First-principles data

Calculations on rhombohedral InAgSTe (R3m, #160) with HSE06 yield a bulk modulus of 46 GPa.
With mBEEF, we obtain for trigonal SnCd2SSe2 (P-3m1, #164) a formation energy of -0.4 eV per atom.
With PBEsol, we obtain for Hf3ScBi2As2 (P3m1) a lowest optical phonon at the zone centre (negative if imaginary) of 62.77 cm⁻¹.
With HSE06, we obtain for wurtz-kesterite FeAg2SiS4 (ferromagnetic alignment) a magnetic moment of 0.5 μB per atom.
With r2SCAN, we obtain for monoclinic CaBaGeS4 (P21/m, #11) (-1% [100] uniaxial strain) an electron effective mass of 0.87 electron masses.
Calculations on tetragonal InAu2Gd2 (P4/mbm, #127) with PBEsol yield a density of 11.76 g/cm³, a mean distance to the nearest neighbour of 2.925 Å, a lattice constant a of 7.857 Å, a lattice constant c of 3.766 Å and a mean distance from the Au site to its 9 nearest neighbours of 3.000 Å.
With r2SCAN, we obtain for L12 Co3Pt (in the PtCu3 lattice) a lowest optical phonon at the zone centre (negative if imaginary) of 128.6 cm⁻¹.
With mBEEF, we obtain for trigonal TiSn2SSe5 (P3m1, #156) (remark: doubtful) an electron effective mass of 0.49 electron masses.
With HSE12, we obtain for rhombohedral Mn4MgS3Se2 (R3m, #160) (in the MgCd4S3Se2 lattice) a calculated band gap of 2.0 eV.
Calculations on W4Mo3 (I4/mmm) with PBEsol (remark: without LO-TO splitting) yield a highest zone-center phonon of 244 cm⁻¹.
With SevenNet-0 (machine-learned potential), we obtain for Cs3SO4F (I4/mcm) a formation energy of -2.1 eV per atom.
With MACE-MPA-0 (machine-learned potential), we obtain for trigonal Al2CuRh3 (P3m1, #156) (remark: without LO-TO splitting) a highest zone-center phonon of 331 cm⁻¹.
With MGGAC, we obtain for orthorhombic RhV (Cmmm, #65) a density of states within about 0.2 eV of the Fermi level of 0.562 states/eV per atom and a mean Fermi velocity of 3.345 10⁵ m/s.
Calculations on hexagonal Hg2U (P6/mmm, #191) (+3.6% (0001) biaxial strain) with PBEsol+SOC yield a magnetic moment of 1.0 μB per atom.
With r2SCAN, we obtain for orthorhombic SnNbTi2 (Cmcm, #63) a formation energy of -0.4 eV per atom.
Calculations on 1T-TaS2 (P-3m1) with rev-vdW-DF2 yield a density of states within about 0.2 eV of the Fermi level of 0.503 states/eV per atom, a mean Fermi velocity of 5.234 10⁵ m/s and an energy relative to the P-6m2 structure of 17.55 meV/atom.